1. a-InGaZnO4 (cooling rate 270 K/ps), H atom (neighbours Ga at 1.79 Å (which has 5 O), In at 1.97 Å (5 O); nearest O at 2.45 and 2.56 Å) at an O vacancy holding one H (charge 0; as H on metal; the missing O was bonded to 2 In and 1 Ga; nearest metals In at 2.0 Å, Zn at 2.2 Å, Zn at 2.6 Å, Zn at 2.7 Å and Ga at 2.9 Å): LAK on r²SCAN geometries (remark: a learned potential made the glass; it may ionize in a larger cell) s-like net spin within the atom's PAW radius 0.007 electrons